compound, space group, system, functional, remark, result
Rh, "Fm-3m, No. 225", monovacancy, r2SCAN, the same calculation in PBEsol missed its lab check, "trace of the relaxation volume tensor -4.9 Å^3; rate of change of formation energy with (111) in-plane biaxial tensile strain 126 meV/%; dE_f/dε (uniaxial stress ∥ [100], tensile ε > 0) 33 meV/%"
alpha-quartz O2Si, "P3221, No. 154", "oxygen divacancy (V_O–V_O), in its lowest form at each charge", r2SCAN, not checked against measurements, "defect relaxation volume for q = 0 -19.2 Å^3; dE_f/dε for biaxial strain in the (001) plane, tension positive, q = 0 69 meV/%; rate of change of the formation energy with uniaxial-stress tensile strain along [100], q = 0, lowest value over orientations 1 meV/%; maximum ∂E_form/∂ε over orientations, uniaxial tension along [100] with lateral relaxation, charge state 0 50 meV/%"
diamond (C), -, "B interstitial defect, in its lowest form at each charge", r2SCAN, -, "relaxation volume in charge state +1 with the Fermi level at the valence band maximum 11.2 Å^3; Ω_rel for q = +1 with E_F at the conduction-band minimum 12.0 Å^3; lower bound over defect orientations of the formation energy change per unit tensile biaxial strain in the (001) plane, charge +1, Fermi level at VBM -680 meV/%; biaxial strain coefficient of the defect formation energy ((001) plane, tensile positive), highest value over all orientations, charge state +1, Fermi energy at the valence-band edge -328 meV/%; rate of change of the formation energy with uniaxial-stress tensile strain along [110], q = +1, Fermi energy at the valence band edge, lowest value over orientations -336 meV/%; max ∂E_form/∂ε for [110] uniaxial stress, tension positive, maximum taken over orientations, charge state q = +1, ε_F = VBM -111 meV/%"
monoclinic HfO2, "P21/c, No. 14", "Si–N defect pair (Si_Hf–N_O), in its lowest form at each charge", DD-r²SCAN, not checked against measurements, "relaxation volume in charge state +3 with the Fermi level at the valence band maximum -3.8 Å^3; Ω_rel for q = +3 with E_F at the conduction-band minimum -0.1 Å^3; biaxial strain coefficient of the formation energy ((001) plane, tensile strain positive) in charge state +3, Fermi energy at the valence-band maximum -36 meV/%; slope of defect formation energy vs. tensile strain, uniaxial stress along [100], charge +3, Fermi level at the valence band edge 16 meV/%"
c-Si, -, "As–vacancy pair (E center) (V_Si–As_Si), in its lowest form at each charge", HSE06, -, "defect relaxation volume for q = 0 -15.2 Å^3; biaxial strain coefficient of the defect formation energy ((001) plane, tensile positive), lowest value over all orientations, charge state 0 60 meV/%; biaxial strain coefficient of the defect formation energy ((001) plane, tensile positive), highest value over all orientations, charge state 0 230 meV/%; rate of change of the formation energy with uniaxial-stress tensile strain along [110], q = 0, lowest value over orientations -2 meV/%; maximum ∂E_form/∂ε over orientations, uniaxial tension along [110] with lateral relaxation, charge state 0 217 meV/%"
cubic O3Y2, "Ia-3, No. 206", "Cl substituting for O, in its lowest form at each charge", HSE06, not checked against measurements, defect relaxation volume for q = 0 14.0 Å^3
2H-AlN, -, "Re substituting for Al, in its lowest form at each charge", HSE06, not checked against measurements, "relaxation volume in charge state +1 with the Fermi level at the valence band maximum 4.0 Å^3; Ω_rel for q = +1 with E_F at the conduction-band minimum 11.0 Å^3; biaxial strain coefficient of the formation energy ((001) plane, tensile strain positive) in charge state +1, Fermi energy at the valence-band maximum -69 meV/%; rate of change of the formation energy with uniaxial-stress tensile strain along [100], q = +1, Fermi energy at the valence band edge, lowest value over orientations -34 meV/%; max ∂E_form/∂ε for [100] uniaxial stress, tension positive, maximum taken over orientations, charge state q = +1, ε_F = VBM -14 meV/%"
GaInO4Zn, "P2/m, No. 10", "O–Hf defect pair (O_i–Hf_In), with its cations ordered, in its lowest form at each charge", r2SCAN, not checked against measurements, "relaxation volume in charge state -1 with the Fermi level at the valence band maximum 2.5 Å^3; Ω_rel for q = -1 with E_F at the conduction-band minimum -0.6 Å^3; biaxial strain coefficient of the formation energy ((001) plane, tensile strain positive) in charge state -1, Fermi energy at the valence-band maximum -162 meV/%; slope of defect formation energy vs. tensile strain, uniaxial stress along [100], charge -1, Fermi level at the valence band edge -13 meV/%"
4H-CSi, "P63mc, No. 186", "vacancy–Ga defect pair (V_Si–Ga_Si), in the lowest form on its migration path", PBEsol, a rival form or path lies close; the pair may not be bound; not checked against measurements, relaxation volume in charge state -1 with the Fermi level at the valence band maximum -5.5 Å^3; Ω_rel for q = -1 with E_F at the conduction-band minimum -5.7 Å^3
Ge-I, -, "Sb substitutional, in its lowest form at each charge", HSE06, -, "relaxation volume in charge state +1 with the Fermi level at the valence band maximum 12.4 Å^3; Ω_rel for q = +1 with E_F at the conduction-band minimum 20.5 Å^3; biaxial strain coefficient of the formation energy ((001) plane, tensile strain positive) in charge state +1, Fermi energy at the valence-band maximum -73 meV/%; slope of defect formation energy vs. tensile strain, uniaxial stress along [110], charge +1, Fermi level at the valence band edge -36 meV/%"
wurtzite GaN, P63mc, "interstitial Cl, in the lowest form on its migration path", HSE06, a rival form or path lies close; not checked against measurements, relaxation volume in charge state +1 with the Fermi level at the valence band maximum 18.7 Å^3; Ω_rel for q = +1 with E_F at the conduction-band minimum 24.8 Å^3
CuAu-I ordered In0.5Ga0.5As, "P-4m2, No. 115", "H–vacancy defect pair (H_i–V_Ga), an ordered alloy, in its lowest form at each charge", HSE06, not checked against measurements, "relaxation volume in charge state -1 with the Fermi level at the valence band maximum -3.5 Å^3; Ω_rel for q = -1 with E_F at the conduction-band minimum -20.1 Å^3; biaxial strain coefficient of the formation energy ((001) plane, tensile strain positive) in charge state -1, Fermi energy at the valence-band maximum 2 meV/%; minimum strain derivative of the defect formation energy over orientations, uniaxial tension along [100] of the tetragonal cell, charge state -1, Fermi level at the VBM -5 meV/%; upper limit over orientations of the formation energy vs. tensile strain slope, [100] uniaxial stress in the tetragonal setting, charge -1, Fermi energy at the valence band edge 7 meV/%"